DFT results

Formula	Space group	Case	experiment	Functional	Remark	Result
rhombohedral GaAl2BP4	R3m	under biaxial strain of +2.4% in the (0001) plane, other dimensions fixed	-	r²SCAN	without LO-TO splitting	highest Γ-point phonon frequency 714 cm⁻¹
Al5P3Se3	Pmm2	-	-	HSE06	-	theoretical band gap 1.7 eV
tetragonal Pd3Au	I4/mmm	-	-	LDA	doubtful	density of states within about 0.2 eV of the Fermi energy 1.656 states/eV per atom; mean magnitude of the group velocity on the Fermi surface 2.363 10⁵ m/s
orthorhombic SrAgAl2Si	Imm2	-	-	HSE06	-	density of states within about 0.4 eV of the Fermi energy 0.190 states/eV per atom
Hf2InN	R-3m	-	-	r2SCAN+SOC	-	density of states within about 0.2 eV of the Fermi energy 0.351 states/eV per atom; mean magnitude of the group velocity on the Fermi surface 4.623 10⁵ m/s
orthorhombic WSnO4	Pnna	under biaxial strain of +1.5% in the (001) plane, other dimensions fixed	unstrained WSnO4 (α, orthorhombic, Pnna): band gap = 1.7 eV	GGA-PBEsol	doubtful: two programs disagree under PBEsol	theoretical band gap 1.3 eV
trigonal Fe2Co	P-3m1	(0001) biaxial strain, ε = +1.5%	-	HSE06	-	average volume per atom 12 Å3/atom
tetragonal YLi5F8	I-4m2	-	-	GGA-PBEsol	-	compression modulus 76 GPa
rhombohedral NaH3N3C3O3Cl	R3m	(0001) biaxial strain, ε = -0.75%	-	GGA-PBEsol	-	lowest zone-centre optic mode frequency (negative when imaginary) 48.91 cm⁻¹; average high-frequency dielectric constant 2.351; polarization-averaged long-wavelength refractive index 1.533; linear birefringence (e-ray index minus o-ray index) -0.254
orthorhombic TiSnGe2O8	Imm2	same cell size and shape as HfSnGe2O8	-	HSE06	-	theoretical min. direct gap 3.088 eV
orthorhombic ordered Sc0.625Ga0.375N	Immm	-	-	PET-OMAD-S (machine-learned potential)	without LO-TO splitting	highest Γ-point phonon frequency 651 cm⁻¹
RbNa2P	Pmmn	-	-	TASK	-	m_e* 0.28 m₀
hexagonal NbRuAl	P-6m2	-	-	RPA@r2SCAN	-	ΔH_f -0.3 eV per atom
tetragonal LaB2C2	I4/mcm	same cell size and shape as YB2C2	-	GGA-PBEsol	-	density of states within about 0.2 eV of the Fermi energy 0.172 states/eV per atom
orthorhombic HgSnBiAs	I2_12_12_1	-	-	r²SCAN	-	calculated density 7.567 g/cc; average distance from each atom to its closest neighbor 2.729 angstrom; a-axis length 6.301 angstrom; cell length b 6.496 angstrom; length of lattice vector c 12.94 angstrom; avg. distance from As to its 4 NNs 2.677 angstrom
trigonal ordered Hf0.8Zr0.2SSe	P3m1	-	-	r²SCAN	doubtful: it includes the strain energy of another functional's geometry	ΔH_f -1.7 eV per atom
trigonal ordered Ga0.5Al1.5BSb3	P3m1	-	-	GGA-PBEsol	-	compression modulus 62 GPa
rhombohedral Zn3Sc2O6	R3m	-	-	LDA	-	theoretical band gap 2.0 eV
orthorhombic LaBiAl2O6	Imm2	+1.5% [100] uniaxial strain	-	HSE06	without LO-TO splitting	highest Γ-point phonon frequency 766 cm⁻¹
Cu2SnTe3	Imm2	at 3 GPa	-	SCAN	-	density of states within about 0.2 eV of the Fermi energy 0.089 states/eV per atom
tetragonal Rh4Fe	I4/m	-	-	PBEsol+SOC	not the ground state	net spin moment 0.6 μB per atom
Na2LaO6I	R-3	-	-	LDA	doubtful: it includes the strain energy of another functional's geometry	ΔH_f -1.7 eV per atom
tetragonal GaBP2	P-4m2	+1.6% [100] uniaxial strain	-	evGW@r2SCAN	-	theoretical band gap 1.5 eV
orthorhombic LiFeF4	Cmmm	+1.6% strain along the [100] axis, no transverse cell relaxation	-	PBEsol+DMFT	-	highest long-lived on-site d-electron moment in the paramagnetic (PM) phase 4.809 Bohr magnetons; maximum equal-time d-shell moment 4.827 Bohr magnetons
zinc-blende InSb	F-43m	-	band gap = 0.18 eV (zincblende, 298 K)	HSE06	-	theoretical min. direct gap 0.261 eV
rhombohedral Mg2BeCdS4	R3m	-	-	r²SCAN	-	average volume per atom 21 Å3/atom
cubic MoSnO4	P2_13	(001) biaxial strain, ε = -1.5%	-	PET-OMat-S (machine-learned potential)	-	average volume per atom 18 Å3/atom
Ba2Zn2Sb2O	P63/mmc	-	-	GGA-PBEsol	-	elastic Debye temperature θ_D 259.2 K
rhombohedral KTlI2	R3m	-	-	TASK	-	m_h* (harmonic average over directions) 1.525 m₀
Rh2In3	P-3m1	-2.4% uniaxial strain along [0001]	-	r²SCAN	-	density of states within about 0.2 eV of the Fermi energy 0.624 states/eV per atom; energy difference ΔE with respect to the unstrained lattice 7.329 meV/atom; uniaxial normal stress (compression negative) -5.332 GPa
cubic Hf3ZrCN3	Pm-3m	-	-	r²SCAN	-	Poisson's ratio (Hill) 0.225; v_L (polycrystal) 6.634 km/s; transverse acoustic velocity v_T in polycrystalline form 3.952 km/s; elastic Debye temperature θ_D 571.2 K
tetragonal Mg2Pt4Ag2B	I4/mmm	-	-	HSE06	doubtful: it includes the strain energy of another functional's geometry	ΔH_f -0.6 eV per atom